Relaxed structures from a DFT study of interstitial F at the coincidence interface of tetragonal MoSi2(110) with TiN(001)

They can include metastable forms and reference structures, such as a clean host or a free molecule. Learned potentials proposed many of the starting structures, and made any amorphous part.

A periodic cell (FMo36N48Si72Ti48), relaxed in r2SCAN with the first 42 atoms held:
205
Lattice="9.0347 0 0 -2.2909 11.755 0 0 0 22.8702" pbc="T T T"
N 0.234 2.967 19.016
N 0.354 5.9 19.038
N 3.402 5.889 19.049
N 6.381 5.885 19.012
N 0.542 8.801 19.038
N 3.549 8.817 19.012
N 6.528 8.812 19.049
N 0.661 11.735 19.016
Ti 1.741 4.432 19.087
Ti 7.868 4.49 19.138
Ti 1.939 7.335 19.089
Ti -1.043 7.367 19.089
Ti 2.062 10.212 19.138
Ti -0.845 10.27 19.087
N 3.169 2.986 19.243
N 6.285 2.974 19.232
Ti 4.832 4.366 19.161
Ti 5.098 10.336 19.161
N -2.274 11.716 19.243
N 3.646 11.728 19.232
Ti 4.453 1.367 19.298
Ti 7.768 1.58 19.298
Ti 4.965 7.351 19.362
Ti 1.593 1.473 19.489
Mo 2.753 3.388 21.63
Mo -1.858 11.313 21.63
Si 2.808 0.728 21.701
Si 0.378 2.219 21.701
Mo 7.155 3.436 21.716
Si 0.463 4.779 21.66
Si 2.681 6.054 21.713
Si 7.207 6.079 21.724
Si 2.723 8.623 21.724
Si 7.25 8.648 21.713
Si 0.433 9.923 21.66
Mo 2.775 11.266 21.716
Si 7.232 0.849 21.844
Si 4.989 2.098 21.844
Si 4.942 4.861 21.774
Si 4.988 9.841 21.774
Mo 0.448 7.351 21.876
Mo 4.965 7.351 21.97
Si 6.11 0.137 1.112
Si 1.586 0.156 1.052
Mo 3.844 1.454 1.085
Mo 8.388 1.482 1.085
Si 1.61 2.78 1.051
Si 6.122 2.8 1.109
Si -0.684 4.094 1.063
Si 3.822 4.069 1.061
Mo 1.584 5.357 1.118
Mo 6.109 5.359 1.149
Si -0.668 6.696 1.113
Si 1.577 7.998 1.113
Mo -0.676 9.335 1.12
Si 1.592 10.598 1.065
Si 6.12 10.622 1.064
Si 3.825 6.697 1.159
Si 6.118 7.997 1.159
Mo 3.834 9.334 1.151
Si 2.736 0.808 3.341
Si 0.467 2.116 3.346
Si 4.974 2.106 3.345
Mo 2.728 3.414 3.345
Si 0.477 4.736 3.35
Si 7.267 0.82 3.351
Mo 7.253 3.414 3.351
Si 4.989 4.738 3.354
Si 2.704 6.027 3.37
Si 7.228 6.035 3.37
Mo 0.461 7.343 3.378
Mo 4.978 7.343 3.389
Si 2.727 8.652 3.375
Si 7.251 8.66 3.376
Si 0.442 9.949 3.358
Si 4.964 9.947 3.361
Mo -1.812 11.269 3.35
Mo 2.699 11.27 3.358
Si 1.602 0.147 5.6
Si 6.121 0.14 5.593
Mo 3.855 1.457 5.59
Mo 8.39 1.456 5.602
Si 1.611 2.768 5.589
Si 6.137 2.776 5.571
Si -0.662 4.072 5.585
Si 3.841 4.071 5.595
Mo 1.6 5.377 5.622
Mo 6.12 5.374 5.613
Si -0.648 6.699 5.63
Si 3.866 6.695 5.64
Si 1.583 7.986 5.635
Si 6.101 7.985 5.642
Mo -0.668 9.302 5.633
Mo 3.846 9.305 5.622
Si 1.593 10.601 5.609
Si 6.121 10.609 5.611
Si 4.921 2.101 7.745
Si 7.298 0.794 7.832
Mo 2.717 3.391 7.85
Mo 7.265 3.398 7.814
Si 4.994 4.739 7.843
Mo 2.712 11.273 7.848
Si 2.755 0.791 7.891
Si 0.473 2.113 7.874
Si 0.5 4.741 7.859
Si 2.718 6.026 7.935
Si 7.249 6.039 7.878
Mo 0.473 7.34 7.894
Mo 4.986 7.338 7.877
Si 2.732 8.644 7.907
Si 7.267 8.652 7.948
Si 0.451 9.939 7.903
Si 4.985 9.918 7.861
Mo -1.784 11.27 7.881
Si 6.134 2.48 9.753
Si 6.179 0.049 10.03
Si -0.616 4.134 9.998
Si 3.825 4.076 10.011
Mo 6.128 5.368 9.96
Mo 3.874 9.305 10.023
Si 1.583 0.207 10.143
Mo 3.921 1.435 10.118
Mo 8.379 1.446 10.104
Si 1.669 2.702 10.145
Mo 1.598 5.319 10.134
Si 1.661 10.553 10.101
Si 6.121 10.601 10.078
Si -0.631 6.689 10.219
Si 3.847 6.73 10.209
Si 6.152 7.87 10.188
Si 1.588 7.968 10.224
Mo -0.638 9.357 10.175
F 6.194 3.498 11.131
Ti 0.222 3.016 12.409
Ti 0.635 11.703 12.465
Ti 0.049 0.047 12.631
N 4.568 1.478 12.639
N 7.652 1.532 12.617
Ti 6.497 8.873 12.607
Ti 3.127 2.927 12.655
N 1.769 4.478 12.727
Ti 3.399 5.829 12.721
Ti 3.486 8.723 12.739
N -0.898 10.212 12.686
Ti 3.604 11.674 12.708
N 1.578 1.49 12.824
Ti 0.358 5.897 12.825
Ti 6.417 5.973 12.785
N 1.96 7.348 12.842
Ti 0.53 8.801 12.824
N 2.085 10.266 12.809
N 5.128 10.331 12.83
N 4.783 4.396 12.923
N 7.809 4.422 12.885
N -1.099 7.338 12.853
N 4.959 7.347 12.889
Ti 6.224 2.941 13.005
N 2.98 0.004 14.826
N 9.028 0.012 14.828
Ti 1.587 1.486 14.81
N 3.539 8.832 14.85
N 6.546 8.842 14.844
N 6.01 0.018 14.866
Ti 4.554 1.444 14.888
Ti 7.633 1.458 14.878
N 0.184 2.937 14.869
N 3.177 2.932 14.853
Ti 1.768 4.386 14.907
Ti 4.764 4.409 14.933
Ti 7.832 4.423 14.907
N 0.36 5.889 14.865
N 3.366 5.877 14.869
N 6.375 5.878 14.879
Ti 1.952 7.342 14.909
Ti -1.089 7.362 14.907
Ti 4.971 7.373 14.87
N 0.524 8.826 14.858
Ti -0.903 10.308 14.88
Ti 2.139 10.319 14.866
Ti 5.123 10.302 14.86
N 6.199 2.931 14.977
Ti 3 0.036 17.016
Ti 6.001 0.018 17.034
Ti 9.027 0.02 17.011
N 1.587 1.469 17.017
Ti 0.177 2.9 17.031
Ti 3.176 2.917 17.024
Ti 6.21 2.917 17.021
N 1.782 4.407 17.017
N 7.807 4.404 17.047
Ti 0.364 5.878 16.968
Ti 3.405 5.898 17.029
Ti 6.365 5.902 17.013
N 1.956 7.349 17.018
N -1.066 7.364 17.018
N 4.962 7.356 17.028
Ti 0.527 8.83 16.962
Ti 3.563 8.818 17.007
Ti 6.516 8.819 17.03
N -0.897 10.297 17
N 2.117 10.299 17.025
N 5.135 10.31 17.048
N 4.592 1.473 17.082
N 7.619 1.465 17.084
N 4.783 4.393 17.08

A periodic cell (FMo36N48Si72Ti48), relaxed in r2SCAN with the first 42 atoms held:
205
Lattice="9.0347 0 0 -2.2909 11.755 0 0 0 22.8702" pbc="T T T"
N 0.234 2.967 19.016
N 0.354 5.9 19.038
N 3.402 5.889 19.049
N 6.381 5.885 19.012
N 0.542 8.801 19.038
N 3.549 8.817 19.012
N 6.528 8.812 19.049
N 0.661 11.735 19.016
Ti 1.741 4.432 19.087
Ti 7.868 4.49 19.138
Ti 1.939 7.335 19.089
Ti -1.043 7.367 19.089
Ti 2.062 10.212 19.138
Ti -0.845 10.27 19.087
N 3.169 2.986 19.243
N 6.285 2.974 19.232
Ti 4.832 4.366 19.161
Ti 5.098 10.336 19.161
N -2.274 11.716 19.243
N 3.646 11.728 19.232
Ti 4.453 1.367 19.298
Ti 7.768 1.58 19.298
Ti 4.965 7.351 19.362
Ti 1.593 1.473 19.489
Mo 2.753 3.388 21.63
Mo -1.858 11.313 21.63
Si 2.808 0.728 21.701
Si 0.378 2.219 21.701
Mo 7.155 3.436 21.716
Si 0.463 4.779 21.66
Si 2.681 6.054 21.713
Si 7.207 6.079 21.724
Si 2.723 8.623 21.724
Si 7.25 8.648 21.713
Si 0.433 9.923 21.66
Mo 2.775 11.266 21.716
Si 7.232 0.849 21.844
Si 4.989 2.098 21.844
Si 4.942 4.861 21.774
Si 4.988 9.841 21.774
Mo 0.448 7.351 21.876
Mo 4.965 7.351 21.97
Si 6.099 0.138 1.111
Si 1.576 0.157 1.052
Mo 3.833 1.454 1.085
Mo 8.377 1.482 1.086
Si 1.599 2.778 1.053
Si 6.11 2.798 1.113
Si -0.698 4.091 1.064
Si 3.808 4.066 1.062
Mo 1.57 5.355 1.117
Mo 6.094 5.356 1.147
Si -0.682 6.691 1.108
Si 1.565 7.995 1.11
Mo -0.688 9.333 1.115
Mo 3.821 9.332 1.145
Si 1.581 10.599 1.061
Si 6.109 10.623 1.061
Si 3.811 6.692 1.154
Si 6.106 7.995 1.157
Mo 2.703 3.412 3.349
Si 0.42 9.949 3.346
Si 4.944 9.948 3.347
Mo -1.831 11.267 3.346
Si 2.718 0.811 3.351
Si 7.247 0.822 3.351
Si 0.445 2.114 3.356
Si 4.952 2.105 3.354
Mo 7.228 3.411 3.356
Si 0.451 4.728 3.352
Si 4.962 4.73 3.353
Si 2.677 6.018 3.37
Si 7.201 6.026 3.365
Mo 0.434 7.337 3.369
Mo 4.951 7.336 3.381
Si 2.701 8.649 3.36
Si 7.226 8.656 3.364
Mo 2.677 11.27 3.35
Si 6.094 0.149 5.583
Si 1.569 0.151 5.605
Mo 3.827 1.463 5.606
Mo 8.358 1.46 5.604
Si 1.581 2.764 5.609
Si 6.098 2.769 5.596
Si -0.699 4.062 5.606
Si 3.807 4.054 5.606
Mo 1.562 5.366 5.632
Mo 6.083 5.362 5.61
Si -0.689 6.683 5.609
Si 3.826 6.684 5.625
Si 1.54 7.973 5.609
Si 6.061 7.98 5.619
Mo -0.705 9.292 5.613
Mo 3.812 9.302 5.593
Si 1.557 10.607 5.586
Si 6.087 10.613 5.597
Mo 7.227 3.377 7.848
Si 4.945 4.728 7.842
Mo 4.936 7.32 7.841
Si 2.691 8.673 7.802
Si 4.934 9.928 7.832
Mo 2.673 11.285 7.805
Si 2.714 0.797 7.888
Si 7.246 0.814 7.858
Si 0.424 2.098 7.904
Si 4.939 2.089 7.853
Mo 2.686 3.38 7.898
Si 0.448 4.707 7.898
Si 2.678 5.992 7.921
Si 7.185 6.016 7.86
Mo 0.425 7.314 7.881
Si 7.182 8.644 7.888
Si 0.393 9.932 7.854
Mo -1.846 11.288 7.856
Si 1.821 7.744 9.944
Mo 3.775 9.296 9.944
Si 6.116 0.071 9.992
Si 6.063 2.804 9.999
Mo 6.074 5.335 9.979
Mo -0.813 9.362 9.995
Si 1.581 10.639 9.963
Si 3.831 4.043 10.075
Si -0.759 4.064 10.096
Si -0.765 6.56 10.113
Si 6.056 10.571 10.069
Si 1.543 0.14 10.168
Mo 3.907 1.423 10.168
Mo 8.274 1.462 10.206
Si 1.633 2.631 10.163
Mo 1.547 5.269 10.194
Si 3.944 6.705 10.236
Si 6.084 7.952 10.202
F 0.723 8.443 11.138
Ti 0.289 3.025 12.43
Ti 0.065 0.011 12.63
N 4.552 1.452 12.606
N 7.701 1.522 12.588
Ti 3.136 2.957 12.556
Ti 6.358 3.074 12.63
Ti 3.614 11.658 12.648
N 1.79 4.525 12.687
Ti 3.389 5.872 12.742
Ti 6.423 5.988 12.723
Ti 0.665 11.746 12.694
N 1.595 1.502 12.837
N 4.787 4.404 12.821
N 7.861 4.47 12.813
Ti 3.557 8.76 12.794
Ti 6.589 8.864 12.796
N -0.842 10.252 12.837
N 2.115 10.278 12.832
N 5.168 10.331 12.832
Ti 0.343 5.931 12.852
N -1.043 7.389 12.868
N 4.988 7.37 12.884
N 2.007 7.382 12.954
Ti 0.592 8.867 13.038
N 0.004 0.034 14.85
N 3.014 0.037 14.841
N 6.033 0.047 14.841
Ti 1.593 1.501 14.822
Ti 4.623 1.511 14.804
Ti 7.627 1.481 14.8
N 6.218 2.938 14.833
N 0.197 2.956 14.836
N 3.2 2.951 14.832
N 6.394 5.877 14.849
Ti 1.791 4.401 14.905
Ti 4.82 4.406 14.863
Ti 7.79 4.384 14.86
N 0.374 5.889 14.877
N 3.395 5.872 14.867
Ti -1.08 7.334 14.947
Ti 4.981 7.363 14.883
N 3.574 8.848 14.874
N 6.565 8.847 14.884
Ti -0.9 10.328 14.938
Ti 5.148 10.335 14.884
Ti 2.19 10.352 14.91
Ti 2.007 7.344 14.966
N 0.553 8.84 14.967
Ti 0.003 0.038 17.033
Ti 6.02 0.046 17.042
Ti 3.021 0.055 17.004
N 1.598 1.484 17.017
Ti 0.179 2.905 17.018
Ti 3.196 2.926 17.027
Ti 6.218 2.929 17.035
N 1.793 4.408 17.008
N 4.797 4.391 17.046
N 7.812 4.404 17.026
Ti 0.364 5.871 16.969
Ti 3.43 5.892 17.025
Ti 6.368 5.89 17.011
N 1.967 7.345 17.044
N -1.06 7.36 17.037
N 4.971 7.353 17.037
Ti 0.535 8.833 16.983
Ti 3.574 8.823 17.015
Ti 6.516 8.811 17.02
N -0.891 10.307 17.04
N 2.136 10.313 17.048
N 4.611 1.488 17.051
N 7.624 1.478 17.05
N 5.142 10.322 17.056

A periodic cell (FMo36N48Si72Ti48), relaxed in r2SCAN with the first 42 atoms held:
205
Lattice="9.0347 0 0 -2.2909 11.755 0 0 0 22.8702" pbc="T T T"
N 0.234 2.967 19.016
N 0.354 5.9 19.038
N 3.402 5.889 19.049
N 6.381 5.885 19.012
N 0.542 8.801 19.038
N 3.549 8.817 19.012
N 6.528 8.812 19.049
N 0.661 11.735 19.016
Ti 1.741 4.432 19.087
Ti 7.868 4.49 19.138
Ti 1.939 7.335 19.089
Ti -1.043 7.367 19.089
Ti 2.062 10.212 19.138
Ti -0.845 10.27 19.087
N 3.169 2.986 19.243
N 6.285 2.974 19.232
Ti 4.832 4.366 19.161
Ti 5.098 10.336 19.161
N -2.274 11.716 19.243
N 3.646 11.728 19.232
Ti 4.453 1.367 19.298
Ti 7.768 1.58 19.298
Ti 4.965 7.351 19.362
Ti 1.593 1.473 19.489
Mo 2.753 3.388 21.63
Mo -1.858 11.313 21.63
Si 2.808 0.728 21.701
Si 0.378 2.219 21.701
Mo 7.155 3.436 21.716
Si 0.463 4.779 21.66
Si 2.681 6.054 21.713
Si 7.207 6.079 21.724
Si 2.723 8.623 21.724
Si 7.25 8.648 21.713
Si 0.433 9.923 21.66
Mo 2.775 11.266 21.716
Si 7.232 0.849 21.844
Si 4.989 2.098 21.844
Si 4.942 4.861 21.774
Si 4.988 9.841 21.774
Mo 0.448 7.351 21.876
Mo 4.965 7.351 21.97
Si 1.576 0.18 1.053
Si 6.099 0.16 1.114
Mo 3.833 1.476 1.088
Mo 8.376 1.505 1.088
Si 1.599 2.801 1.056
Si 6.11 2.82 1.114
Si -0.698 4.113 1.065
Si 3.809 4.089 1.066
Mo 1.57 5.378 1.121
Si -0.682 6.715 1.112
Si 1.565 8.019 1.111
Mo -0.686 9.357 1.117
Mo 3.823 9.355 1.15
Si 1.583 10.621 1.063
Si 6.109 10.646 1.062
Mo 6.095 5.379 1.151
Si 3.811 6.716 1.157
Si 6.106 8.018 1.156
Si 0.425 9.994 3.345
Mo -1.83 11.311 3.348
Si 2.722 0.854 3.353
Si 7.247 0.863 3.357
Si 4.954 2.147 3.359
Si 0.445 2.158 3.356
Mo 2.705 3.452 3.355
Mo 7.228 3.453 3.362
Si 0.451 4.771 3.354
Si 4.964 4.773 3.36
Si 2.678 6.062 3.368
Si 7.203 6.07 3.371
Mo 0.436 7.382 3.376
Mo 4.953 7.381 3.384
Si 2.703 8.692 3.371
Si 7.229 8.701 3.366
Si 4.943 9.989 3.354
Mo 2.681 11.311 3.359
Si 1.58 0.218 5.593
Si 6.091 0.204 5.602
Mo 3.833 1.52 5.615
Mo 8.36 1.518 5.612
Si 1.582 2.828 5.616
Si 6.098 2.831 5.607
Si -0.701 4.125 5.607
Si 3.809 4.117 5.615
Mo 1.561 5.426 5.625
Mo 6.08 5.433 5.623
Si -0.685 6.749 5.622
Si 3.826 6.742 5.618
Si 1.544 8.04 5.63
Si 6.065 8.04 5.614
Mo -0.699 9.369 5.611
Mo 3.816 9.357 5.616
Si 1.568 10.666 5.603
Si 6.086 10.68 5.598
Si 7.243 8.784 7.826
Si 4.947 10.005 7.85
Si 2.73 0.878 7.9
Si 7.249 0.901 7.856
Si 0.428 2.201 7.904
Si 4.931 2.163 7.869
Mo 2.69 3.458 7.895
Mo 7.214 3.465 7.851
Si 0.435 4.801 7.886
Si 4.932 4.797 7.868
Si 2.652 6.085 7.894
Si 7.205 6.071 7.881
Mo 0.415 7.424 7.871
Mo 4.938 7.41 7.862
Si 2.683 8.713 7.878
Si 0.423 10.025 7.886
Mo 2.679 11.341 7.855
Mo -1.813 11.368 7.853
Si 6.398 7.804 9.853
Si 6.129 0.181 10.012
Si 6.048 2.874 10.002
Mo 6.041 5.398 10.016
Mo 3.802 9.412 9.995
Si 6.096 10.822 9.992
Si 1.55 0.305 10.148
Si -0.76 4.196 10.105
Mo 1.504 5.434 10.059
Si 3.709 6.786 10.082
Mo -0.69 9.449 10.113
Si 1.625 10.624 10.093
Mo 3.902 1.478 10.188
Mo 8.294 1.584 10.176
Si 1.623 2.807 10.181
Si 3.787 4.127 10.157
Si 1.542 8.062 10.165
Si -0.599 6.737 10.33
F 5.52 8.587 11.096
Ti 0.285 3.005 12.443
Ti 0.617 11.666 12.435
Ti 3.443 5.782 12.453
Ti 0.049 0.008 12.617
N 4.532 1.397 12.604
N 7.706 1.507 12.595
Ti 6.374 3.03 12.617
Ti 3.567 11.59 12.645
Ti 3.153 2.906 12.677
N -0.907 10.181 12.713
N 1.595 1.455 12.839
N 7.859 4.414 12.818
Ti 0.413 5.872 12.846
Ti 6.418 5.92 12.817
N -1.081 7.314 12.824
N 1.99 7.299 12.847
Ti 3.468 8.657 12.832
Ti 0.534 8.776 12.826
N 2.074 10.222 12.803
N 4.812 4.345 12.857
N 1.817 4.433 12.868
N 4.935 7.264 12.944
Ti 6.565 8.841 12.91
N 5.145 10.296 12.86
N 6.008 0.002 14.84
N 9.033 0 14.834
Ti 1.58 1.455 14.811
Ti 4.612 1.455 14.806
Ti 7.619 1.451 14.822
N 6.21 2.905 14.84
N 0.706 11.748 14.838
N 0.195 2.918 14.857
N 3.198 2.907 14.856
Ti 7.799 4.347 14.88
Ti 1.816 4.404 14.9
Ti 4.797 4.37 14.866
N 3.38 5.835 14.899
N 6.392 5.843 14.876
N 0.367 5.853 14.882
Ti -1.052 7.321 14.92
Ti 1.974 7.307 14.926
Ti 4.928 7.288 14.913
N 0.534 8.801 14.862
N 3.542 8.811 14.877
N 6.554 8.817 14.89
Ti -0.88 10.307 14.911
Ti 2.134 10.296 14.864
Ti 5.125 10.322 14.881
Ti -0.004 0.016 17.014
Ti 3.012 0.039 17.018
Ti 6.012 0.026 17.029
N 1.596 1.466 17.014
Ti 0.169 2.882 17.024
Ti 3.198 2.914 17.023
Ti 6.212 2.905 17.049
N 1.793 4.391 17.031
N 7.81 4.388 17.033
Ti 0.371 5.867 16.968
Ti 6.363 5.873 17.005
N -1.058 7.348 17.025
N 1.96 7.336 17.024
Ti 0.531 8.823 16.965
Ti 3.561 8.796 17.002
Ti 6.518 8.803 16.997
N -0.886 10.292 17.014
N 2.121 10.294 17.025
N 4.603 1.466 17.054
N 7.62 1.46 17.053
N 4.795 4.377 17.056
Ti 3.424 5.882 17.05
N 4.963 7.339 17.051
N 5.136 10.304 17.056

A periodic cell (FMo36N48Si72Ti48), relaxed in r2SCAN with the first 42 atoms held:
205
Lattice="9.0347 0 0 -2.2909 11.755 0 0 0 22.8702" pbc="T T T"
N 0.234 2.967 19.016
N 0.354 5.9 19.038
N 3.402 5.889 19.049
N 6.381 5.885 19.012
N 0.542 8.801 19.038
N 3.549 8.817 19.012
N 6.528 8.812 19.049
N 0.661 11.735 19.016
Ti 1.741 4.432 19.087
Ti 7.868 4.49 19.138
Ti 1.939 7.335 19.089
Ti -1.043 7.367 19.089
Ti 2.062 10.212 19.138
Ti -0.845 10.27 19.087
N 3.169 2.986 19.243
N 6.285 2.974 19.232
Ti 4.832 4.366 19.161
Ti 5.098 10.336 19.161
N -2.274 11.716 19.243
N 3.646 11.728 19.232
Ti 4.453 1.367 19.298
Ti 7.768 1.58 19.298
Ti 4.965 7.351 19.362
Ti 1.593 1.473 19.489
Mo 2.753 3.388 21.63
Mo -1.858 11.313 21.63
Si 2.808 0.728 21.701
Si 0.378 2.219 21.701
Mo 7.155 3.436 21.716
Si 0.463 4.779 21.66
Si 2.681 6.054 21.713
Si 7.207 6.079 21.724
Si 2.723 8.623 21.724
Si 7.25 8.648 21.713
Si 0.433 9.923 21.66
Mo 2.775 11.266 21.716
Si 7.232 0.849 21.844
Si 4.989 2.098 21.844
Si 4.942 4.861 21.774
Si 4.988 9.841 21.774
Mo 0.448 7.351 21.876
Mo 4.965 7.351 21.97
Si 6.114 0.144 1.109
Si 1.591 0.164 1.05
Mo 3.848 1.46 1.084
Mo 8.392 1.489 1.083
Si 1.615 2.787 1.052
Si 6.126 2.806 1.11
Si -0.681 4.099 1.064
Si 3.825 4.075 1.063
Mo 1.587 5.364 1.117
Mo 6.112 5.365 1.147
Si -0.666 6.7 1.112
Si 1.579 8.002 1.109
Mo -0.673 9.341 1.115
Mo 3.837 9.34 1.146
Si 1.595 10.605 1.061
Si 6.123 10.628 1.06
Si 3.827 6.701 1.159
Si 6.121 8.002 1.155
Si 2.749 0.825 3.347
Si 7.276 0.835 3.347
Si 0.476 2.13 3.346
Si 4.984 2.121 3.345
Mo 2.736 3.427 3.345
Si 0.449 9.96 3.346
Si 4.971 9.959 3.348
Mo -1.802 11.281 3.34
Mo 2.707 11.282 3.349
Mo 7.26 3.426 3.352
Si 0.484 4.745 3.354
Si 4.995 4.749 3.358
Si 2.71 6.035 3.372
Si 7.234 6.044 3.369
Mo 0.465 7.353 3.373
Mo 4.982 7.354 3.383
Si 2.729 8.66 3.36
Si 7.257 8.669 3.369
Si 1.616 0.168 5.583
Si 6.132 0.169 5.581
Mo 3.873 1.482 5.594
Mo 8.405 1.473 5.593
Si 1.626 2.79 5.598
Si 6.143 2.795 5.588
Si -0.654 4.089 5.597
Si 3.855 4.082 5.605
Mo 1.611 5.388 5.626
Mo 6.126 5.396 5.609
Si -0.638 6.707 5.63
Si 3.874 6.705 5.641
Si 1.589 7.994 5.622
Si 6.108 7.997 5.63
Mo -0.66 9.316 5.622
Mo 3.849 9.314 5.597
Si 1.601 10.619 5.587
Si 6.135 10.631 5.582
Si 2.792 0.836 7.838
Si 7.304 0.845 7.835
Si 4.998 2.124 7.843
Mo 7.265 3.433 7.807
Si 5.004 4.763 7.846
Si 4.945 9.962 7.761
Mo 2.718 11.297 7.809
Si 0.476 2.151 7.877
Mo 2.746 3.416 7.877
Si 0.512 4.75 7.885
Si 2.729 6.032 7.944
Si 7.262 6.041 7.887
Mo 0.492 7.345 7.888
Mo 5.002 7.353 7.878
Si 2.738 8.649 7.885
Si 7.294 8.644 7.908
Si 0.48 9.959 7.878
Mo -1.768 11.295 7.851
Si 6.171 10.259 9.821
Si 6.154 0.15 9.945
Si 1.751 0.221 9.998
Mo 8.365 1.593 10.033
Si 6.147 2.836 9.98
Si -0.682 4.111 10.049
Mo 6.142 5.37 9.992
Mo 3.889 9.34 9.969
Si 3.9 4.075 10.071
Mo -0.574 9.344 10.117
Si 1.702 10.568 10.091
Mo 3.967 1.463 10.169
Si 1.669 2.697 10.161
Mo 1.62 5.305 10.179
Si -0.604 6.693 10.195
Si 3.862 6.751 10.202
Si 1.612 7.967 10.225
Si 6.158 7.869 10.275
F 6.248 11.437 11.104
Ti 0.588 11.682 12.383
Ti 0.252 2.983 12.522
N 4.513 1.419 12.594
Ti 3.114 2.915 12.609
Ti 6.316 3.028 12.661
N 1.765 4.487 12.698
Ti 3.378 5.854 12.725
Ti 6.399 5.964 12.706
Ti 3.512 8.748 12.72
Ti 3.592 11.657 12.727
N 1.556 1.433 12.843
N 7.619 1.474 12.781
N 4.767 4.372 12.829
N 7.824 4.423 12.804
Ti 0.323 5.885 12.827
N 1.955 7.364 12.845
Ti 0.518 8.804 12.815
Ti 6.515 8.833 12.815
N -0.952 10.245 12.759
N 2.061 10.267 12.812
N -1.091 7.345 12.853
N 4.947 7.347 12.893
N 5.093 10.273 12.944
Ti 9.019 0.027 12.985
Ti 4.574 1.468 14.841
N 0.179 2.94 14.847
N 3.182 2.94 14.834
N 6.366 5.861 14.849
N 2.982 0.007 14.868
N 5.989 0.016 14.875
Ti 1.618 1.497 14.851
Ti 7.589 1.502 14.883
N 6.179 2.925 14.856
Ti 1.773 4.397 14.889
Ti 4.792 4.384 14.859
Ti 7.769 4.384 14.868
N 0.352 5.875 14.86
N 3.359 5.859 14.852
Ti -1.085 7.333 14.916
Ti 4.939 7.325 14.879
Ti 1.962 7.367 14.903
N 0.51 8.816 14.861
N 3.52 8.819 14.865
N 6.535 8.825 14.891
Ti -0.871 10.301 14.933
Ti 2.108 10.314 14.875
Ti 5.046 10.258 14.936
N 9.013 0.011 14.963
Ti -0.004 0.033 17.008
Ti 3.008 0.049 17.031
Ti 5.988 0.022 17.047
N 1.592 1.478 17.03
Ti 0.171 2.908 17.023
Ti 3.179 2.919 17.02
Ti 6.205 2.923 17.044
N 1.782 4.407 17.003
N 4.784 4.388 17.048
N 7.8 4.401 17.029
Ti 0.355 5.869 16.962
Ti 3.408 5.891 17.018
Ti 6.359 5.885 17.014
N 1.948 7.338 17.017
N 4.956 7.343 17.034
N -1.069 7.354 17.022
Ti 0.531 8.824 16.966
Ti 3.548 8.8 17.022
Ti 6.498 8.794 17.021
N -0.895 10.293 17.032
N 2.113 10.297 17.034
N 4.593 1.48 17.065
N 7.607 1.47 17.097
N 5.126 10.307 17.08
